With r2SCAN+D3(BJ)-ATM, we obtain for a (11-20)-oriented AgZnGa surface [P3m1] (5.8 Å slab) a surface energy of 0.95 J/m².
Calculations on a carbon dopant on an arsenic site (C_As) in In3AlN3As [Pm] (1 of 4 replaced) with PBEsol (remark: doubtful: the cells may differ in a second way, such as a distortion that only some of them made, so their differences needn't come from the stated change) yield a density of states within about 0.4 eV of the Fermi level of 0.077 states/eV per atom.